HfAuZnIn (#216)
functional: LDA
average volume per atom: 17.7 Å3/atom

HfSiS₄ (#141)
functional: HSE03
calculated minimum vertical band gap: 2.678 eV
mh* (harmonic average over directions): 0.925 mₑ

ordered MgSe₀.₁₂₅Te₀.₈₇₅ (#156)
functional: r2SCAN
mh* (harmonic average over directions): 0.674 mₑ

CaMn₂Bi₂ (#139), at 0.5 GPa
functional: optB86b-vdW
calculated energy gap: 0.00 eV

Sc₃BiSeTe₅ (#8), +2% biaxial strain in the (100) plane
functional: HSE06
calculated minimum vertical band gap: 1.345 eV

InVO₂ (#166), +1.5% shear strain between [0001] and [1-100]
functional: HSE03
total magnetic moment per atom: 0.50 Bohr magnetons per atom

Mo₂CoPt₅ (#38)
functional: r2SCAN
DOS within ~0.4 eV of EF: 0.845 states/eV per atom
spin polarization near EF: -1.02 %
frequency of the highest optical mode at Γ in the computed cell: 209.7 cm-1
highest spin moment of any atom: 1.996 μ_B
mixing energy relative to MoCo₃ and MoPt₃ in the P63/mmc structure: -11.36 meV/atom

BaZnGa2Ge (I-4m2)
functional: r2SCAN
electron-phonon resistivity at 300 K: 45.6 uOhm cm